Computed values

Ti3Cu4Ge2 (P-62m), (10-10) surface, 5.3 Å film by MACE-MPA-0 (machine-learned potential) -> E_surf 1.9 J m-2
MnAgAl2 (P4/mmm) by OFR2 -> calculated VBM–CBM gap 0.0 eV
Ca4 Mg1 Te5 (R-3m), neutral Ca vacancy defect (VCa) (site 2 of 2), 30-atom cell, from the pure elements by TM -> ΔEf 5.3 eV
Ca5 Mg1 (P4/mmm) by TM -> DOS near EF (about ±0.4 eV) 1.075 states/eV per atom
In3 Ir1 (Cmcm) by r²SCAN+D3(BJ)-ATM -> E_f -0.3 eV atom⁻¹
Ag1 Rh1 Te4 (P2/m), Cu-for-Ag substitution (CuAg), 1 in 4 by LDA (remark: doubtful: it includes the strain energy of another functional's geometry) -> energy of substitution 0.1 eV
Sr2Sn2Bi (Cmmm) by vdW-DF -> DOS near EF (about ±0.2 eV) 0.324 states/eV per atom
RbAuS2 (P4/mbm) by LDA -> elastic stiffness c44 16.44 GPa, Voigt-Reuss-Hill Poisson ratio ν_VRH 0.294, polycrystalline longitudinal elastic wave velocity vl 3.150 km/s, vt (polycrystal) 1.702 km/s, elastic Debye temperature θD 195.1 K
Li1 Mn1 Na1 S2 (P1) by evGW0@r²SCAN -> calculated maximum gap around the Fermi energy 4.410 eV, calculated HOMO-LUMO gap 4.410 eV
Cd4 S1 Se2 Te2 Zn1 (C2) by PET-MAD-S 1.6 (machine-learned potential) -> bulk modulus K 47 GPa
bismuth cobaltate(1 0 0) surface (Pnma), 10.9 Å film by r²SCAN+rVV10 -> electron affinity χ 4.6 eV
C4 Hf1 Nb1 Ta2 (Pmm2) by TASK -> DOS near EF (about ±0.4 eV) 0.289 states/eV per atom
Cd6 S5 Se1 (R3), In-for-Cd substitution (InCd) (site 1 of 4), 1 in 12 by LDA (remark: doubtful: it includes the strain energy of another functional's geometry) -> energy of substitution 0.9 eV
Ca1 Hf1 N2 (R-3m), P-for-N substitution (PN), 1 in 14 by HSE -> calculated maximum gap around the Fermi energy 1.206 eV, calculated HOMO-LUMO gap 1.206 eV
Rh5 Sc1 Ti4 (P4/mmm) by r²SCAN -> lattice parameter a 2.999 Å, lattice parameter c 16.82 Å
Cd1 Cu8 Mg1 Ta2 (P-4m2) by PET-OMAD-S (machine-learned potential) -> MgTaCu4–CdTaCu4 mixing energy (F-43m endmembers as reference) -2.385 meV atom⁻¹
Hf2 Ni9 Sn1 (P4/mmm), neutral Ni vacancy defect (VNi) (site 1 of 4), 48-atom cell, from the pure elements by r²SCAN+rVV10 -> ΔEf 1.1 eV
Al1 La1 Mg1 Y1(1 1 0) surface (F-43m), 10.6 Å film by v2-sregTM -> work function 3.5 eV
As2 Ba1 Ni1 Ti1 (I-4m2) by HSE (remark: doubtful) -> harmonic mean of the directional hole effective masses 0.408 m_e
Al1 Ga3 P3 Sb1 (R3m) by sX-LDA -> calculated minimum vertical band gap 0.153 eV
LiN3 (R-3m), O substituting for N (1-fold site), 1 in 24 by rSCAN (remark: doubtful: it includes the strain energy of another functional's geometry) -> energy of substitution 1.0 eV
Au4 Ba1 La1(11-20) surface (P6/mmm), 7.1 Å film by r²SCAN+SOC (remark: doubtful) -> DOS near EF (about ±0.2 eV) 0.525 states/eV per atom
Fe2 Sb3(10-11) surface (R-3c), 7.8 Å film by GGA-PBEsol -> magnetic moment 0.6 μB/atom
Ca2 Hf3 O8(1 1 0) surface (C2/m), 5.5 Å film by MACE-MPA-0 (machine-learned potential) -> E_surf 1.0 J m-2